First-principles data

monoclinic ZrO2 in P21/c, Te on O's site, on the O site with 3 Zr neighbours at a mean 2.09 Å, net spin 1 μB at charge +3 and 0 μB at charge +2, in a metastable form at charge +3; HISS (remark: it has rearranged away from the named sites; one charge is never the lowest (negative U); such values missed their lab check); vertical emission energy if radiative (electron capture at charge +3): 2.60 eV; vertical photoionization energy (electron release from charge +2): 4.65 eV